free-standing (101) slab of polar orthorhombic (Pca21) ZrO2 with 8 cation layers, polar axis: c, surface substitution: O by NH, 3 per face, cell area: 37 Å²
functional: r2SCAN+rVV10
remark: the same calculation in HSE06 missed its lab check; it may have no barrier to the lower form; sensitive to the arrangement of H; only metastable; the k-mesh can miss a band edge
IP (bulk VBM, P⁺ surface): 5.10 eV
bulk-referenced ionization potential of the negatively polarized surface: 6.64 eV

free-standing (11-20) film of hexagonal La2O3, space group P-3m1, 9 cation layers thick, indices based on a 3.9 × 3.9 × 6.1 Å unit cell, bare surfaces
functional: one-shot HSE06 on r2SCAN+rVV10 orbitals and geometries
remark: not checked against measurements; the k-mesh can miss a band edge
VBM depth below the mean vacuum level of the two faces: 4.80 eV
mean electron affinity of the two faces: 0.85 eV
theoretical energy gap (counting any surface states): 3.95 eV

m-Hf0.5Zr0.5O2 (001) slab in vacuum (P21/c, 6 cation layers), Hf and Zr in alternate planes, 2×1 cell, bare, doped with 1 Be for Hf and 1 O vacancy per 53 Å² cell, dopants in the second cation layer at the face with the lower vacuum level before doping
functional: r2SCAN+rVV10
remark: not checked against measurements; the k-mesh can miss a band edge
IE at the face with the higher vacuum level in the undoped film: 8.13 eV
IP at the lower-vacuum-level face (pre-doping): 8.15 eV
electron affinity at the face with the higher pre-doping vacuum level: 3.68 eV
electron affinity of the surface that had the lower vacuum level before doping: 3.70 eV
theoretical energy gap (counting any surface states): 4.45 eV

(0001)-cut slab of B4 (wurtzite, P63mc) ZnO with 6 cationic layers and vacuum on both sides, 2×2 slab, positive and negative faces covered with NH2⁻ and H⁺, respectively, at 4 per 36 Å² each
functional: one-shot HSE06 on r2SCAN+rVV10 orbitals and geometries
remark: not checked against measurements; some molecules are loosely bound and turn easily; sensitive to the arrangement of H; the k-mesh can miss a band edge
ionisation energy of the positively polarised face: 4.24 eV
IP (P⁻ surface): 4.35 eV
electron affinity (EA) on the face with positive polarisation charge: 2.15 eV
EA of the negatively polarized surface: 2.27 eV
theoretical energy gap (counting any surface states): 2.08 eV